DFT results

## Ge on S's site in free-standing monolayer 1T-HfS2
HSE06 results
remark: such sites, shapes and spins missed their lab check
net atomic charge of Ge from Bader analysis, charge state 0: -0.57 e
spin magnetic moment per supercell, charge state -1: 1 μB
shortest Ge–Hf bond length, charge state -1: 2.62 Å
net atomic charge of Ge from Bader analysis, charge state -1: -0.89 e
spin magnetic moment per supercell, charge state -2: 0.0 μB
shortest Ge–Hf bond length, charge state -2: 2.59 Å

## β-gallium oxide, germanium atom occupying a gallium lattice site, Wyckoff letter i, multiplicity 4, bonded to 4 O, mean bond length 1.85 Å
r2SCAN results
Q_Bader(Ge), q = +1: 2.47 e

## zinc-blende ZnTe, germanium atom occupying a tellurium lattice site
r²SCAN+rVV10 results
Q_Bader(Ge), q = +1: -0.10 e
Q_Bader(Ge), q = -2: -0.47 e

## 2H-molybdenum diselenide, germanium atom occupying a selenium lattice site
r²SCAN+rVV10 results
remark: this charge state isn't settled
Q_Bader(Ge), q = 0: -0.01 e

## clean GaN(10-10), reaction Ge (adatom) + Ga (top layer) → Ge (top layer) + Ga (adatom) (incorporation of an adatom), 1.32 nm² cell
r²SCAN+rVV10 results
Bader charge of the Ge atom (as an adatom): 0.52 e
Bader charge of the Ge atom (in the top layer): 1.15 e

## rhombohedral molybdenum disulfide, germanium atom occupying a sulfur lattice site, at the 3a Wyckoff position with 3 Mo nearest neighbours, average distance 2.40 Å
r²SCAN+rVV10 results
remark: this charge state isn't settled
Q_Bader(Ge), q = 0: 0.09 e

## ferroelectric LiNbO3 (R3c), Ge on Nb's site
r2SCAN results
remark: this charge state isn't settled
Q_Bader(Ge), q = -3: 1.77 e

## ordered Ga0.125Al0.875N (Cm), germanium atom occupying an aluminum lattice site, ordered alloy, Wyckoff position 4b, coordinated by 4 N at an average distance of 1.89 Å
r2SCAN results
remark: this charge state isn't settled
Q_Bader(Ge), q = +1: 2.06 e
Q_Bader(Ge), q = -1: 1.00 e